Calculated properties

compound  space group  case  theory  result
NaCl-type ScS  -  In_Sc, 1 in 27  SG4  density of states within about 0.4 eV of the Fermi level 0.498 states/eV per atom
ZrRuRhGa  F-43m  W substituting for Zr, 1 in 8  DFT-HSE06  density of states within about 0.4 eV of the Fermi level 0.300 states/eV per atom
Al5PdY  P4/mmm, No. 123  V_Pd×, 28-atom cell  DFT-HSE06  density of states within about 0.4 eV of the Fermi level 0.264 states/eV per atom
NbHfSeTe3  Pm, No. 6  V_Nb×, 24-atom cell  HSE06+D3(BJ)  density of states within about 0.4 eV of the Fermi level 0.329 states/eV per atom
AlNbZrC  P-3m1, No. 164  Si_Al, 1 in 8  DFT-HSE06  density of states within about 0.4 eV of the Fermi level 0.291 states/eV per atom
Ti8C5  R-3m  Sn substituting for Ti (3-fold site), 1 in 16  r2SCAN+SOC  density of states within about 0.4 eV of the Fermi level 0.448 states/eV per atom
Pt  I4/mmm, No. 139  Y_Pt, 1 in 36  r2SCAN+SOC  density of states within about 0.4 eV of the Fermi level 1.268 states/eV per atom
Al2Pt4ScY  P-6m2, No. 187  Ni_Al, 1 in 8  SCAN+rVV10  density of states within about 0.4 eV of the Fermi level 0.494 states/eV per atom
YCu2Si2  Fmmm  -  DFT-r2SCAN  density of states within about 0.4 eV of the Fermi level 0.214 states/eV per atom; shear modulus (Hill average) 80.32 GPa; Young's modulus (Hill average) 198.5 GPa; Poisson's ratio (Hill average) 0.236; longitudinal speed of sound in a polycrystal 6.328 km/s; transverse speed of sound in a polycrystal 3.720 km/s
HfMnSi  Pnma  As substituting for Si, 12.5% As  DFT-r2SCAN  density of states within about 0.4 eV of the Fermi level 0.640 states/eV per atom; spin polarisation near the Fermi level -14.98 %; net spin moment of the cell 19.32 μB; largest spin moment on one atom 2.717 μB
RhCo3Ir2  Pmm2, No. 25  -  DFT-r2SCAN  density of states within about 0.4 eV of the Fermi level 1.102 states/eV per atom; spin polarisation near the Fermi level -30.77 %; largest spin moment on one atom 2.022 μB
Al2NiTi  P3m1, No. 156  O_i×, 36-atom cell  r2SCAN+rVV10  density of states within about 0.4 eV of the Fermi level 0.609 states/eV per atom